Calculated properties

At the PET-OMat-S (machine-learned potential) level, the (100) face of tetragonal Cu2PtCo [I4/mmm] (3.6 Å film) shows an E_surf of 1.83 J/m².

According to hybrid DFT (HSE06), the (001) face of monoclinic Al5Ga2N7 [C2/m] (12.8 Å film) has an E_surf of 1.67 J/m².

According to DFT-PBEsol, the (100) surface of SrNbIr [P4/nmm] (11.3 Å film) has an E_surf of 1.44 J/m².

At the DFT (r2SCAN) level, the (100) face of tetragonal CuBaSeF [P4/nmm] (6.2 Å film) shows an E_surf of 0.53 J/m².

At the DFT (r2SCAN) level, the (001) face of orthorhombic SnPd5Mg6 [Immm] (13.3 Å film) shows an E_surf of 1.20 J/m².

At the PET-MAD-S 1.6 (machine-learned potential) level, the (110) surface of Ir4CuAl5 [P4/mmm] (4.2 Å film) shows an E_surf of 2.07 J/m².

At the DFT-PBEsol level, the (101) face of tetragonal ZnNb4Si [P4/mcc] (5.9 Å film) shows an E_surf of 2.55 J/m².

At the r2SCAN+rVV10 level, the (100) surface of Co5NiAl6 [P2/m] (6.0 Å film) (remark: doubtful: it includes the strain energy of another functional's geometry) shows an E_surf of 2.55 J/m².